Calculated properties

K3Cu3P2 [R-3m] by r²SCAN → K/G 2.18, longitudinal elastic wave velocity (v$_{l}$) 3.81 km s⁻¹, transverse wave speed c$_{T}$ 2.04 km s⁻¹, Debye-averaged speed of sound 2.27 km s⁻¹, θ$_{Debye}$ 238 K, κ$_{min}$ 0.54 W/mK
Ag2Si2Tb [I4/mmm, #139] by r²SCAN (remark: metallic, and in good metals electrons carry most of the heat) → K/G 1.79, longitudinal elastic wave velocity (v$_{l}$) 4.90 km s⁻¹, transverse wave speed c$_{T}$ 2.77 km s⁻¹, Debye-averaged speed of sound 3.08 km s⁻¹, θ$_{Debye}$ 348 K, κ$_{min}$ 0.84 W/mK
C$_{2}$H$_{6}$O$_{2}$ [#19] by r2SCAN+rVV10 → K/G 1.67, longitudinal elastic wave velocity (v$_{l}$) 4.11 km s⁻¹, transverse wave speed c$_{T}$ 2.37 km s⁻¹, Debye-averaged speed of sound 2.63 km s⁻¹, θ$_{Debye}$ 403 K, κ$_{min}$ 1.3 W/mK
Ba8RhPt2Au [P2/m] by r²SCAN (remark: metallic, and in good metals electrons carry most of the heat) → K/G 2.31, longitudinal elastic wave velocity (v$_{l}$) 2.54 km s⁻¹, transverse wave speed c$_{T}$ 1.33 km s⁻¹, Debye-averaged speed of sound 1.49 km s⁻¹, θ$_{Debye}$ 125 K, κ$_{min}$ 0.23 W/mK